First-principles data

formula	space group	system	theory	remark	result
gallium phosphide GaP	No. 216	Ge_Ga at the (110) APB, after in-plane sliding from the ideal configuration, defect charge +1, with respect to the same defect in the bulk	r2SCAN (VASP)	not checked against measurements; the reference site may not be converged	segregation energy at a site with 3 phosphorus and 1 gallium neighbours, 0.9 Å from the fault centre -0.409 eV; relative energy of the site adjacent to 4 phosphorus atoms at a distance of 2.9 Å from the middle of the fault 0.058 eV; relative energy of the site adjacent to 4 phosphorus atoms at a distance of 4.9 Å from the middle of the fault -0.032 eV; relative energy of the site adjacent to 4 phosphorus atoms at a distance of 6.8 Å from the middle of the fault 0.038 eV
indium phosphide InP	No. 216	interstitial copper at an intrinsic stacking fault on the (111) plane, +1 charge state, referenced to its preferred bulk site on the energetically favored side of the polar fault	r2SCAN (VASP)	not checked against measurements; uncertain by about 0.005 eV from the potential step across the fault	relative energy of the site coordinated by 3 P, 0.4 Å from the fault centre towards the anion-terminated face -0.008 eV; relative energy of the site coordinated by 3 P, 1.7 Å from the fault centre towards the anion-terminated face 0.103 eV; relative energy of the site coordinated by 3 P, 1.8 Å from the fault centre towards the cation-terminated face 0.094 eV; relative energy of the site coordinated by 3 P, 3.0 Å from the fault centre towards the cation-terminated face -0.006 eV; relative energy of the site coordinated by 3 P, 4.0 Å from the fault centre towards the anion-terminated face 0.026 eV; relative energy of the site coordinated by 4 P, 4.7 Å from the fault centre towards the anion-terminated face 0.035 eV
SiC	No. 186	substitutional Bi on the Si site at the (3,1) single Shockley stacking fault on the (0001) plane, 4H host, Zhdanov sequence running toward the Si-terminated surface, +1 charge state, energy zero at its bulk hexagonal site on the polar SF's lower-energy side	PBEsol on rescaled r2SCAN geometries (VASP)	not checked against measurements; uncertain by about 0.005 eV from the potential step across the fault	site energy E_site in cubic (ABC) stacking at a distance of 0.9 Å from the central plane of the fault in the anion-face direction 0.072 eV; E_seg (hexagonal stacking, 1.6 Å from the fault midplane toward the cation face) 0.073 eV; E_seg (hexagonal stacking, 4.1 Å from the fault midplane toward the cation face) 0.074 eV
Ge	No. 227	substitutional Ga on the Ge site at the (111) intrinsic stacking fault, q = 0, with its own carrier (heavy-doping limit), referenced to the same site in the bulk	HSE06 on r2SCAN geometries (VASP)	not checked against measurements; the cell has little or no gap	E_site at d = 0.4 Å from the fault center (hexagonal layer) -0.046 eV; E_site at d = 2.9 Å from the fault center (hexagonal layer) -0.042 eV
Ru	No. 225	substitutional Os on the Ru site at the (111) intrinsic stacking fault, ΔE = E(site) − E(bulk site)	r2SCAN (VASP)	not checked against measurements	E_site at d = 1.1 Å from the fault center (hexagonal layer) -0.012 eV; site energy at 3.2 Å from the fault center (cubic stacking) 0.013 eV; site energy at 5.4 Å from the fault center (cubic stacking) 0.014 eV; site energy at 9.8 Å from the fault center (cubic stacking) 0.002 eV
aluminum antimonide AlSb	No. 216	substitutional Ti on the Al site at the (111) intrinsic stacking fault, charge state +1, relative to its bulk site on the lower-energy side of the polar fault	PBEsol on rescaled r2SCAN geometries (VASP)	not checked against measurements; uncertain by about 0.005 eV from the potential step across the fault	E_seg (hexagonal stacking, 0.5 Å from the fault midplane toward the cation face) -0.054 eV; site energy E_site in hexagonal (ABA) stacking at a distance of 3.1 Å from the central plane of the fault in the anion-face direction -0.047 eV
GaAs	F-43m	C on Ga's site at the intrinsic stacking fault on (111), charge +1, relative to its site in the bulk on the polar fault's lower-energy side	HSE06 on r2SCAN geometries (VASP)	not checked against measurements; uncertain by about 0.005 eV from the potential step across the fault	E_seg (hexagonal stacking, 0.4 Å from the fault midplane toward the cation face) 0.002 eV; site energy E_site in hexagonal (ABA) stacking at a distance of 2.9 Å from the central plane of the fault in the anion-face direction 0.055 eV; relative energy of the site with local cubic stacking 3.7 Å from the fault midplane on the cation-face side -0.030 eV
indium arsenide InAs	No. 216	substitutional Sb on the As site at the (111) intrinsic stacking fault, defect charge 0, its bulk site taken as zero	PBEsol on rescaled r2SCAN geometries (VASP)	not checked against measurements	site energy E_site in hexagonal (ABA) stacking at a distance of 0.4 Å from the central plane of the fault in the anion-face direction -0.007 eV; E_seg (hexagonal stacking, 3.1 Å from the fault midplane toward the cation face) -0.004 eV